[r²SCAN+SOC] monoclinic NiPt3GeSi3 (Pm, #6), at 5 GPa: D(E) averaged from about 0.2 eV below to about 0.2 eV above EF = 0.254 states/eV per atom
[DFT-LDA] fcc Ir (Fm-3m): D(E) averaged from about 0.2 eV below to about 0.2 eV above EF = 0.896 states/eV per atom, Fermi-surface average of vF = 8.038 10⁵ m/s
[PBE+U] hexagonal FeNaP3O9 (P-6c2, #188): a-axis lattice constant = 6.600 Å, unit cell dimension c = 9.773 Å
[DFT-LDA] orthorhombic GeSi11 (Pmm2, #25), +3% uniaxial strain along [010], other dimensions held (remark: doubtful: the gap is so narrow that the bands may be inverted): hole effective mass (harmonic mean over directions) = 0.213 m_e
[MACE-MPA-0 (machine-learned potential)] CdZn5Te6 (C222): arithmetic mean of the Voigt and Reuss shear moduli = 23.12 GPa, Young's modulus (Voigt–Reuss–Hill average) = 60.35 GPa, Poisson's ratio (Voigt–Reuss–Hill average) = 0.305, polycrystalline longitudinal elastic wave velocity vl = 3.682 km/s, transverse elastic wave velocity in the polycrystal = 1.951 km/s, elastic Debye temperature θD = 215.2 K
[DFT (PBEsol)] hexagonal Mn6ScGe6 (P6/mmm, #191): total magnetic moment per atom = 0.89 μB/atom
[DFT (r2SCAN)] HfTa3C4 (Pm-3m), at 7.5 GPa: cell volume per atom = 11.2 Å^3/atom
[HSEsol] 2H delafossite GaCuO2: theoretical E_gap = 2.45 eV; vs experimental value: GaCuO2 (delafossite): optical gap 3.6 eV (direct absorption edge)